{"formula": "bare a-Al2O3", "case": "surface O atom (bonded to 2 Al, and to Ti of the adsorbate; 0.2 Å above the adsorbate-free surface's top heavy atom) beside intact adsorbed TiCl4, θ = 0.90 nm⁻²", "xc": "r2SCAN ΔSCF on r2SCAN+rVV10 geometries", "remark": "its lab check passed, but had no case like this; one small patch, and a learned potential made the glass; at best metastable, as a reacted form is lower", "core-level O 1s binding energy (from the vacuum level of the adsorbate-free surface, calibrated to one measured line) [eV]": 536.81, "core-level O 1s binding-energy shift (relative to the substrate's own line) [eV]": -0.06, "initial-state part of the O 1s shift (relative to the substrate's own line) [eV]": 0.56, "final-state (screening) part of the O 1s shift (relative to the substrate's own line) [eV]": -0.62}
{"formula": "TiAl thermal ALD recipe (first pulse: TiCl4, second pulse: Al(CH3)3, substrate: Al-terminated γ-TiAl(110))", "case": "doses: 10 Pa for 2 s then 100 Pa for 10 s, with 5 s purges", "xc": "a mean-field microkinetic model on RPBE//rev-vdW-DF2 (worse than guessing on published processes)", "remark": "this model missed its lab check; saturation is unsure, as dense layers rebuild the surface; the cycles deposit an excess of the co-reactant's metal, with solid C favoured; the co-reactant alone keeps depositing its own metal; not yet steady", "net Al growth per cycle (400 °C) [atoms/nm²]": 1.7, "net Ti growth per cycle (400 °C) [atoms/nm²]": 0.00}
{"formula": "chlorinated monoclinic HfO2(-111), with 9.2 Cl per nm²", "case": "reaction Hf(CF3COO)* + 3 Cl* → Hf vacancy + HfCl3(CF3COO)(g) at a top Hf atom (originally bonded to 4 O and 3 Cl), 1.31 nm² cell", "xc": "HSE06-D3(BJ)//r2SCAN+rVV10", "remark": "not checked against measurements; includes the strain of a crowded layer; may include a rearrangement of the surface", "desorption energy of the etch product [eV]": 2.61}
{"formula": "interstitial H near the interface of Al2O3 on 4H-SiC(0001)", "case": "5.1 Å into the 4H-SiC from interface 2, the C face, (000-1), of 4H-SiC against Al2O3, bonded to 1 C + 1 Si at charge +1, bonded to 3 Si at charge -1", "xc": "HISS", "remark": "one site in one model; the same calculation in HSE06 missed its lab check", "effective correlation energy U (charge 0) [eV]": -1.02}
{"formula": "monoclinic zirconium oxide", "case": "substitutional indium impurity at the zirconium site, charge +1, spin 1, about C1 symmetry, nucleus: O with 3 Zr at 2.04 to 2.22 Å, 2.84 Å from the atom with the most spin", "xc": "HSE", "remark": "a lower, rearranged state exists", "principal ¹⁷O hyperfine value (smallest in size) [MHz]": -0.04, "principal ¹⁷O hyperfine value (middle in size) [MHz]": 0.14, "principal ¹⁷O hyperfine value (largest in size) [MHz]": -8.71, "core-polarization part of the isotropic ¹⁷O hyperfine coupling [MHz]": 2.40}
{"formula": "4H-SiC(0001) with one Si–H bond at every outermost Si atom", "case": "gain peak (mostly the rock of CH3 bonded to N; the 3rd highest in wavenumber of 3 such) in the infrared difference spectrum (after less before, reacting groups only, field normal to the surface, 20 cm-1 line width) of the step Si-H* + Hf(NMe2)4 → Si-Hf(NMe2)3* + HNMe2, A_cell = 1.0 nm²", "xc": "r2SCAN+rVV10", "remark": "not checked against measurements; the product may have lower forms", "infrared intensity gained (per cell, as that of one line of the same height) [km/mol]": 1.1}
{"formula": "a-La2O3-coated a-HfO2", "case": "O atom (bonded to 5 La at 2.37 to 2.90 Å; 6.0 Å from the defect's centre; 5.0 Å into the amorphous La2O3 from the other interface) at an O vacancy (charge 0; 3.5 Å into the amorphous La2O3 from the interface) in a stack", "xc": "HSE06 ΔSCF", "remark": "atoms' shifts narrowly missed their lab check; one small model of the interface; includes a wider rearrangement of the stack; atoms move off their sites; the atoms were relaxed in a higher electronic state", "core-level O 1s binding-energy shift (relative to the mean line inside the amorphous La2O3 without the defect) [eV]": -0.12}
{"formula": "GaF3 + SiHCl3 → Ga(SiCl3)F2 + HF (silylation, gas phase)", "xc": "transition-state theory with Eckart tunneling on PBE0-D3(BJ)//ωB97X-D3(BJ)", "remark": "not checked against measurements", "log10 of the rate constant in cm³ molecule⁻¹ s⁻¹ (100 °C, high-pressure limit)": -29.6, "log10 of the rate constant in cm³ molecule⁻¹ s⁻¹ (200 °C, high-pressure limit)": -26.4, "log10 of the rate constant in cm³ molecule⁻¹ s⁻¹ (300 °C, high-pressure limit)": -24.2, "log10 of the rate constant in cm³ molecule⁻¹ s⁻¹ (400 °C, high-pressure limit)": -22.7}
{"formula": "SiH2Cl2* dissociation to SiH2Cl* + Cl* on the (100) face of Ni-terminated δ-Ni2Si, axes chosen so that b < a < c, carrying 13.4 Si per nm²", "case": "lateral cell area: 1.05 nm²", "xc": "optB88-vdW//rev-vdW-DF2", "remark": "the same calculation in rev-vdW-DF2 missed its lab check on clean surfaces' barriers; the surface itself rearranges; it binds differently on the clean surface", "energy of the transition state less that on the clean surface, both relative to the gas [eV]": 1.06}
{"formula": "hydroxylated α-cristobalite SiO2(101) (single silanols, 4.9 OH/nm²)", "case": "C atom (in C8H24GeO2SbSi2; bonded to 3 H and O; one of 2 alike) of the adsorbed product of the step O-Ge(OMe)3* + Sb(SiMe3)3 → O-Ge(OMe)2(Sb(SiMe3)2)* + SiMe3(OMe) (earlier: Ge(OMe)4 binds at O-H and loses OMe as MeOH), θ = 0.61 nm⁻²", "xc": "PBEsol ΔSCF on r2SCAN+rVV10 geometries", "remark": "not checked against measurements; the product may have lower forms; less sure, as electrons probably drifted into a level that the hole pulls down", "core-level C 1s binding-energy shift (relative to C bonded to 3 H and O in gaseous Ge(OMe)4) [eV]": -0.29}
{"formula": "the first intermediate in the aqueous cleavage of the Si-O bond of Si(OH)F2-OSi(OH)3 (a cluster model of SiO2) by HO2⁻ (keeping its O-O bond)", "case": "3 further explicit waters, etchant at 1 mol/L, associative path; at this point: adduct", "xc": "ωB97M-V/SMD//B3LYP-D4", "Si-O Wiberg bond order (bond to the leaving group)": 0.66, "intrinsic atomic orbital charge on the central Si [e]": 1.96, "intrinsic atomic orbital charge on the leaving O [e]": -1.03}
{"formula": "charge-compensated La/Sc co-doped polar orthorhombic ZrO2 (Pca2_1) with La on 6.25% and Sc on 6.25% of cation sites and vacancies on 3.12% of O sites", "case": "fully relaxed (zero stress), one Zr28La2Sc2O62 SQS realization, single ferroelectric domain, Voigt axes 1 ∥ long lattice vector and 3 ∥ P counted from fluorite", "xc": "DFT-LDA", "remark": "not checked against measurements; a more distorted form of the stress-free polar phase is lower", "elastic constant C44 [GPa]": 72, "elastic constant C55 [GPa]": 68, "elastic constant C66 [GPa]": 97}
{"formula": "gas-phase protolysis Pt(MeCp)(CH3)3 + N2H4 → Pt(NH2NH)(MeCp)(CH3)2 + CH4", "xc": "ωB97X-D3(BJ)", "reaction entropy at 298 K and 1 bar [J/(mol K)]": -38.1}
{"formula": "hafnium zirconate", "sg": "Pc", "case": "pair made of a substitutional carbon impurity at the oxygen site and a substitutional scandium impurity at the hafnium site, polar orthorhombic phase, Hf and Zr in alternate (001) planes, charge 0, spin 1/2, on the O site with 2 Hf and 1 Zr at a mean 2.11 Å, about C1 symmetry, nucleus: Zr with 6 O at 2.04 to 2.34 Å and 1 C at 2.36 Å, 2.36 Å from the atom with the most spin", "xc": "r2SCAN on HSE06 geometries", "remark": "this charge is never the stable one; the isotropic part is numerically unsure by about 3 MHz; the isotropic part lacks core polarization; in a test radical the isotropic part was over 25% off the all-electron value", "isotropic ⁹¹Zr hyperfine coupling a [MHz]": -72.3}
{"formula": "Sn at the coincidence interface of Ru(0001) with Ti(0001)", "case": "one solute atom per 1.01 nm², matched at 16:13 surface cells, rotated by 13.9°, Ti strained by 2.2% and 2.2%", "xc": "r²SCAN", "remark": "not checked against measurements; an idealized interface, with no sites tried inside the Ti; the conductor would break within itself first", "free-surface segregation energy from a substitutional site in bulk Ru (negative if bound) (solute on the Ru fracture surface) [eV]": -2.50}
{"formula": "β-gallia", "sg": "C2/m", "case": "pair made of a substitutional tin impurity at the gallium site and an oxygen vacancy, on an Ga site with 6 O neighbours (mean 2.00 Å) and an O site with 4 Ga neighbours (mean 2.01 Å), total moment 1 μB at q = +2 and 0 μB at q = +1, metastable geometry at q = +2 and +1", "xc": "r²SCAN", "remark": "one charge is never the lowest (negative U); the pair isn't bound at some charges", "mass-weighted displacement ΔQ between the charge states (+2/+1) [amu^½ Å]": 4.20, "largest displacement of an atom between the charge states (+2/+1) [Å]": 0.34}
{"formula": "tetragonal SrTiO3", "sg": "I4/mcm", "case": "Os on Ti's site, charge -1, spin 1/2, about C4h symmetry, nucleus: Ti with 6 O at 1.90 to 1.99 Å, 3.89 Å from the atom with the most spin, mean of 4 alike", "xc": "HSE", "remark": "some of the distortion may be the host's own", "net spin on the atom (in its Voronoi cell) [electrons]": 0.004, "net d spin on the atom (in its PAW sphere) [electrons]": 0.004}
{"formula": "Sb_Si at the coincidence interface of tetragonal MoSi2(110) with elemental Ti(0001)", "case": "one solute atom per 0.71 nm², with Ti strained 2.8% and 2.5% to fit a 4:9 surface-cell match at 0.1° rotation", "xc": "RPBE", "remark": "the same calculation in r2SCAN missed its lab check; an idealized interface, with no sites tried inside the Ti; a lower structure may exist; a lower, rearranged form isn't counted; the conductor would break within itself first", "Rice-Wang change in the work of separation per solute atom (negative if embrittling) (solute on the Ti fracture surface) [eV]": -1.93}
{"formula": "ring-opening step cyclo[C(CH2CH3)(O)CHCCCH]* -> CH3CH2C(O)CHCCCH* on the Ir(100) surface", "xc": "rev-vdW-DF2", "remark": "this method missed its lab check", "activation barrier from the adsorbed reactant [eV]": 1.00}
{"formula": "gaseous TiCl3(NCO)", "case": "name: trichloro(isocyanato)titanium", "xc": "binary-encounter-Bethe (BEB) theory on G0W0 levels//ωB97X-D3(BJ)", "remark": "not checked against measurements", "peak total electron-impact ionization cross section [Å²]": 17.6, "electron energy at the peak of the ionization cross section [eV]": 77}
{"formula": "tantalum metal", "sg": "Im-3m", "case": "vacancy-assisted iridium migration, replacing tantalum, with a tantalum-site vacancy as its partner", "xc": "RPBE on r2SCAN geometries", "remark": "not checked against measurements", "migration barrier (in all three dimensions) [eV]": 1.94, "top of the highest hop in which the guest moves (above the lowest guest-vacancy pair) [eV]": 1.94, "solute-vacancy binding energy (positive if they attract) [eV]": 0.32}
{"formula": "diffusion of the pair of substitutional S and a vacancy on Ni sites along the Σ5 (310)[001] symmetric tilt grain boundary in fluorite NiSi2", "xc": "GGA-PBEsol", "remark": "not checked against measurements; a path might leave an antisite behind; a lower path may exist", "migration barrier (along [001]) [eV]": 2.63, "migration barrier (along [1-30]) [eV]": 2.69}
{"formula": "K on Ta's site in amorphous TaC", "case": "mean over sites", "xc": "PBEsol on r2SCAN geometries", "remark": "not checked against measurements; a learned potential made the glass; some hops differ from the host atom's; only 1 site gave a value; sites were chosen for an easy hop of the host's atom", "activation energy of the vacancy hop relative to Ta's own (barrier difference less binding) [eV]": -2.88}
{"formula": "a-In–Ga–Zn–O with cation ratio In:Ga:Zn = 3:2:1", "case": "O atom (bonded to 2 In and 1 Ga; 3.97 Å from the defect) at interstitial H (charge +1; as a hydroxyl; nearest metals Ga at 2.2 Å, Ga at 2.4 Å, Zn at 2.5 Å, In at 3.0 Å and In at 3.0 Å)", "xc": "r²SCAN", "remark": "not checked against measurements; a learned potential made the glass; without the cell's charged background, about 0.2 eV higher per unit of positive charge; with the core hole its sign may differ", "initial-state O 1s binding-energy shift (relative to its element's mean in the defect-free film) [eV]": 0.02, "initial-state O 1s binding-energy shift (relative to the same atom without the defect) [eV]": 0.06}